Simulation summary

Crystal, Symmetry, Case, Theory, Remark, Result
sinoite (disilicon dinitride oxide), -, Fe_Si, r²SCAN, this charge state isn't settled, Bader charge of the Fe atom (defect charge +1) 1.61 e
tantalum(V) nitride, Cmcm, "Fe_Ta, Wyckoff 4c, CN = 6 (N), d_avg = 2.08 Å", r²SCAN, -, Bader charge of the Fe atom (defect charge +4) 1.56 e; Bader charge of the Fe atom (defect charge -2) 1.67 e; Bader charge of the Fe atom (defect charge -3) 1.42 e
4H-SiC, P63mc, "Fe on Si's site, on the 2b site with 4 C neighbours at a mean 1.89 Å", r²SCAN, -, Bader charge of the Fe atom (defect charge +2) 1.11 e; Bader charge of the Fe atom (defect charge -1) 1.21 e; Bader charge of the Fe atom (defect charge -2) 1.00 e
h-boron nitride, -, Feᵢ, r2SCAN+rVV10, this charge state isn't settled, Bader charge of the Fe atom (defect charge +2) 1.29 e; Bader charge of the Fe atom (defect charge -1) 0.35 e